DFT results

Within r2SCAN+rVV10, m-HfO2 (P21/c) (clamped to the polar phase's (001) plane at +3% biaxial strain, in its own lowest orientation) (remark: not checked against measurements) is found to have an energy referenced to the polar Pca21 film of -113.6 meV per formula unit.
Within PBEsol + non-self-consistent spin-orbit coupling on rescaled r2SCAN geometries, PtAl (#198) (remark: not checked against measurements) is found to have a bulk ballistic conductance per unit area along [010] at 300 K of 0.198 ×10¹⁵ S/m².
The reaction O-H* + Ru(EtCp)2 → O-Ru(EtCp)* + EtCpH (Ru(EtCp)2 = bis(ethylcyclopentadienyl)ruthenium) at a full inhibitor layer of butyltrihydroxysilane (bound by Si(nBu)(OH)3 + H* → SiC4H11O2* + H2O; 2.8 per nm²) on amorphous SiO2 surface with an OH density of 4.1 nm⁻² (1.45 nm² cell, gas at 10 Pa) was studied in transition-state theory on HSE06-D3(BJ)//r2SCAN+rVV10 (remark: not checked against measurements; from a constrained structure, not a true saddle; one patch of a glass that a learned potential made; the slab has a lower form; with estimated vibrations), where its log10(r_net / s⁻¹) per site at 150 °C, competing reactions neglected equals -34.0, its log10(r_net / s⁻¹) per site at 250 °C, competing reactions neglected equals -28.1 and its log10(r_net / s⁻¹) per site at 350 °C, competing reactions neglected equals -24.1.
Bis(ethylcyclopentadienyl)ruthenium adsorbed on a full inhibitor layer of benzotriazole (bound by benzotriazole + NH2* → C6H4N3* + NH3; 3.4 per nm²) on amorphous Si3N4 surface with 4.3 NH2 nm⁻² and 4.3 NH nm⁻² (1.16 nm² cell) was studied in transition-state theory on rev-vdW-DF2//r2SCAN+rVV10 (remark: not checked against measurements; one patch of a glass that a learned potential made; the slab has a lower form; with estimated vibrations), where its common logarithm of k_des in s⁻¹ for the molecularly adsorbed species leaving intact at 150 °C equals 12.1.
An O atom (bonded to 2 In and 2 Zn; 2.98 Å from the defect) at interstitial H (charge +1; as a hydroxyl; nearest metals Zn at 2.3 Å, In at 2.4 Å, Ga at 2.5 Å, Zn at 2.7 Å and In at 3.0 Å) in amorphous indium gallium zinc oxide with an atomic ratio of In:Ga:Zn = 4:2:3 was studied in r2SCAN (remark: such values missed their lab check; a learned potential made the glass; includes a lasting rearrangement of the glass), where its ¹⁷O quadrupolar coupling constant C_Q equals -2.28 MHz and its η (EFG) equals 0.33.
The etch step *Zr + *OH + HBr(g) → *Zr-Br + H2O(g) (HBr turning OH into H2O) on hydroxylated monoclinic ZrO2(-111), with 2.3 terminal OH, 2.3 bridging OH and 2.3 H2O per nm² (1.33 nm² cell) was studied in r2SCAN+rVV10, where its Zr–Br distance of the newly created bond at the product geometry equals 2.79 Å.
the reaction SiFI3* → SiFI2* + I* on Si-terminated TaSi2(10-12) was studied in r2SCAN+rVV10//rev-vdW-DF2 (remark: the same calculation in rev-vdW-DF2 missed its lab check), where its E_a from the adsorbed reactant equals 0.22 eV and its transition-state energy referenced to the vapour-phase reactant equals -0.42 eV.
Within rev-vdW-DF2//r2SCAN+rVV10, the etch step *AlF + *N + HF(g) + H2O(g) → *AlF-F + *N-H + H2O(g) (HF splitting its H-F bond over AlF and N, with H2O as the proton's relay) on AlN(10-10) with each surface Al terminated by one F and each surface N by one H (0.93 nm² cell) (remark: not checked against measurements; a better way to the gas may need less) is found to have an E_des of the gaseous product of 0.60 eV.